DFT results

## VTiO₄ [P2/c]
r2SCAN+U results
ferromagnetic stabilization energy relative to the lowest competing magnetic order: 2 meV per magnetic atom